Computed values

1. CaB2 in P6/mmm, face: (0 0 1): r2SCAN+rVV10 (remark: with most of the surface rearranged) area fraction of {0001} facets in the Wulff shape 0.0 %
2. FeSi$_{15}$H$_{14}$ in P1, #1, manganese incorporated on the iron sublattice ($\mathrm{Mn_{Fe}}$): the study of a defect (r2SCAN+rVV10, along one configuration coordinate) (remark: relaxed again to a c axis 6% shorter than its try's) RT width of the acceptor PL band 0.48 eV, defect Huang-Rhys factor S 10.5
3. Sr$_{2}$Ca$_{4}$Mn$_{5}$TiO$_{18}$ in P$\bar{3}$, #147: r2SCAN+U formation energy -2.68 eV/atom
4. Sc$_{4}$BiSb$_{3}$ in Pm$\bar{3}$m, #221: r2SCAN meta-GGA net magnetization 0.00 Bohr magnetons per atom